Calculated properties

| Formula | Theory | Conduction band step from the first layer to the second layer [eV] | Computed energy gap of the first layer [eV] | Computed energy gap of the second layer [eV] |
|---|---|---|---|---|
| β-Al0.25In0.5Ga1.25O3/β-In0.25Ga1.75O3 on β-In0.5Ga1.5O3(001) | a dielectric-dependent hybrid with spin–orbit coupling | -0.0777 | 4.47 | 4.50 |